Calculated properties

formula	space group	system	method	remark	result
CsKNaPO4	P213	-	DFT (r2SCAN)	-	net magnetic moment μ 0.0 μB per atom
Pd2V2N	R-3m	-	DFT (r2SCAN)	-	modulus of rigidity (G) 79 GPa; modulus of elasticity 207 GPa
Hf2Al2MgY2BaO12	I-42d	-	HSEsol	-	formation enthalpy -3.4 eV/atom
Pt8V	I4/mmm	-	DFT (r2SCAN)	the magnetic order is undecided	maximum local moment m_max 0.59 Bohr magnetons; spontaneous magnetization 0.01 T; unsigned degree of spin polarisation at EF 13 %; E(lowest non-FM order) − E(FM) -2 meV per magnetic atom
Ir3ZrHf2Li3Si3	P3m1	-	DFT (r2SCAN)	-	ρ_calc 10.70 g/cm³; energy relative to competing phases 4 meV atom⁻¹; cohesive energy Ec 5.75 eV/atom
V2MgRb2Cs4PoO8	P-3m1	-	DFT (r2SCAN)	-	K0 27 GPa
TiMn2Co4Sb3	I-4m2	-	DFT (r2SCAN)	-	K0 146 GPa
Pt3Sb	Pm-3m	-	DFT (r2SCAN)	-	net magnetic moment μ 0.0 μB per atom
BiAc3O	Pm-3m	(310) facet	r²SCAN+rVV10	-	E_vac − EF 2.7 eV
TlGe52Bi	R3m	(10-11) facet	DFT (r2SCAN)	-	specific surface energy 1.0 J/m^2
Mo3Li2S4	P1	-	DFT (r2SCAN)	-	ρ_calc 4.81 g/cm³; energy relative to competing phases -18 meV atom⁻¹; cohesive energy Ec 4.62 eV/atom
NaNO3	P21/m	-	r²SCAN+rVV10	-	net magnetic moment μ 0.0 μB per atom